First-principles data

* SrPbHf<sub>2</sub>O<sub>6</sub> (strontium lead hafnium oxide) (Imm2): r2SCAN onset energy of strong light absorption (abs. coeff. 10/μm) 4.420 eV, reflectivity at 589 nm 15.20 %, refractive index at a wavelength of 589 nm 2.278, absorption index k at 589 nm 0.000, refractive index at a wavelength of 193 nm 2.589, absorption index k at 193 nm 1.357
* monoclinic Y2O3 (C2/m), at 5 GPa: HSE06 onset energy of strong light absorption (abs. coeff. 10/μm) 6.579 eV, reflectivity at 589 nm 10.59 %, refractive index at a wavelength of 589 nm 1.965, absorption index k at 589 nm 0.000, refractive index at a wavelength of 193 nm 2.499, absorption index k at 193 nm 0.080 [expt.: Y2O3 (B, C2/m) at ambient pressure: refractive index 1.97 (at 589 nm)]
* Be1 Hg3 Se1 Te3 (Amm2), P = 3 GPa: TASK onset energy of strong light absorption (abs. coeff. 10/μm) 2.113 eV, reflectivity at 589 nm 30.69 %, refractive index at a wavelength of 589 nm 3.416, absorption index k at 589 nm 0.459, refractive index at a wavelength of 193 nm 2.229, absorption index k at 193 nm 1.634
* antifluorite Mg2Ge (Fm-3m): mTASK onset energy of strong light absorption (abs. coeff. 10/μm) 3.188 eV, reflectivity at 589 nm 28.92 %, refractive index at a wavelength of 589 nm 3.327, absorption index k at 589 nm 0.000, refractive index at a wavelength of 193 nm 0.987, absorption index k at 193 nm 2.591 [expt.: refractive index 3.9 (at 550 nm, approximate value)]